DFT results

According to r2SCAN, a (1 1 0)-oriented orthorhombic Pd<sub>3</sub>Ag<sub>4</sub> surface in Immm, orthorhombic (remark: on (110), next to Ag and Pd) has a barrier to splitting gaseous O2 in r2SCAN of 0.38 eV, a barrier to splitting adsorbed O2 in r2SCAN of 1.059 eV, a transition-state energy for splitting O2 in r2SCAN of 0.38 eV and an energy of O2's fragments side by side in r2SCAN of -0.88 eV.